ZrK2Cl4Br2 (I4/m, No. 87) by PBEsol → formation energy per atom -1.91 eV/atom